Simulation summary

r2SCAN run on amorphous ternary oxide containing gallium and zinc in a mole ratio of 5 to 1, Ga atom (with a share of the trapped electrons; neighbours O at 1.90, 1.95 and 1.96 Å; nearest metal Ga at 2.57 Å; 1.74 Å from the defect) at an O vacancy holding one H (charge -1; as H on metal; the missing O was bonded to 3 Ga; nearest metals Ga at 1.6 Å, Ga at 1.7 Å, Ga at 2.2 Å, Ga at 3.2 Å and Ga at 3.3 Å) (remark: not checked against measurements; a learned potential made the glass; metals trap two of the electrons; without the cell's charged background, about 0.2 eV higher per unit of positive charge; with the core hole its sign may differ) finished: initial-state Ga 1s binding-energy shift (relative to its element's mean in the defect-free film) = 0.06 eV, initial-state Ga 1s binding-energy shift (relative to the same atom without the defect) = -0.16 eV
r²SCAN+rVV10 run on BCl₃ on clean Ru(10-10), coverage 1.09 per nm², intact (remark: at best metastable, as a reacted form is lower in r2SCAN+rVV10) finished: net Bader charge on the adsorbate = -0.62 e, work function change on adsorption = -0.15 eV
PBEsol on HSE06 geometries run on nitrided SiO₂ on the 4H-SiC{0001} faces, O vacancy with added 2 H (charge +2; 1.3 Å into the amorphous SiO2 from the interface at the Si face (0001) of 4H-SiC; nearest its centre are Si at 1.4 Å, H at 1.6 Å and O at 1.7 Å) in a stack (remark: atoms' shifts narrowly missed their lab check; one small model of the interface) finished: initial-state O 1s binding-energy shift caused by the defect (one atom 4.2 Å from the defect's centre) = 0.43 eV, initial-state C 1s binding-energy shift caused by the defect (one atom 4.2 Å from the defect's centre) = 0.66 eV, initial-state O 1s binding-energy shift caused by the defect (one atom 4.5 Å from the defect's centre) = 0.68 eV, initial-state Si 2p binding-energy shift caused by the defect (one atom 5.4 Å from the defect's centre) = 0.43 eV, initial-state O 1s binding-energy shift caused by the defect (one atom 5.4 Å from the defect's centre) = 0.43 eV, initial-state O 1s binding-energy shift caused by the defect (one atom 5.6 Å from the defect's centre) = 0.49 eV
r2SCAN run on niobium trialuminide (space group I4/mmm, no. 139), N trapped at a vacancy of Nb, N next to 5 Al finished: shortest N-Al distance = 1.94 Å, distance of N from the nearest ideal Nb site (a vacated one) = 1.77 Å